Calculated properties

According to PBE, GeBiSbSe₄ (space group I-4m2) has a formation energy from the elements of -0.19 eV atom⁻¹.